DFT results

HSE run on Na2HgF4 in Cmmm finished: net magnetic moment μ = 0.00 μB per atom
r²SCAN+rVV10 run on RbCa(OH)3 in P1 finished: net magnetic moment μ = 0.00 μB per atom
r²SCAN run on orthorhombic Ni3P2Sn in Cmc21 finished: net magnetic moment μ = 0.00 μB per atom
GGA-PBE run on hexagonal Cl3Ti in P6322 finished: net magnetic moment μ = 0.25 μB per atom